Formula  Symmetry  Method  Result
trigonal LaCrTiO$_{6}$  No. 163  r²SCAN+U  electron effective mass m$_{n}$* (density of states) 3.4 m_0; conduction band effective density of states N$_{c}$ at room temperature 1.6e+20 per cm³; CB1–CB2 separation within the CBM spin channel 0.00 eV; exchange splitting between the conduction band minima of the two spin channels 1.13 eV; hole eff. mass 4.0 m_0; density-of-states mass m$_{d}$* for holes 5.6 m_0
monoclinic FeHBr$_{4}$  No. 9  r²SCAN+U+rVV10  electron effective mass m$_{n}$* (density of states) 16 m_0; conduction band effective density of states N$_{c}$ at room temperature 1.6e+21 per cm³; CB1–CB2 separation within the CBM spin channel 0.00 eV; hole eff. mass 9.1 m_0; density-of-states mass m$_{d}$* for holes 8.2 m_0; N$_{V}$ (300 K) 5.9e+20 per cm³
C13H14O7  C2/c  r²SCAN+rVV10  electron effective mass m$_{n}$* (density of states) 7.8 m_0; conduction band effective density of states N$_{c}$ at room temperature 5.5e+20 per cm³; energy separation to the next conduction band 0.14 eV; hole eff. mass 27 m_0; density-of-states mass m$_{d}$* for holes 19 m_0; N$_{V}$ (300 K) 2.1e+21 per cm³
triclinic BaHgP$_{2}$O$_{7}$  No. 2  r2SCAN  electron effective mass m$_{n}$* (density of states) 0.73 m_0; conduction band effective density of states N$_{c}$ at room temperature 1.6e+19 per cm³; energy separation to the next conduction band 1.03 eV; hole eff. mass 2.6 m_0; density-of-states mass m$_{d}$* for holes 7.3 m_0; N$_{V}$ (300 K) 5e+20 per cm³